* Au2AlSn [No. 187]: DFT-PBEsol density of states within about 0.2 eV of the Fermi level 0.275 states/eV per atom, mean Fermi velocity 11.20 10⁵ m/s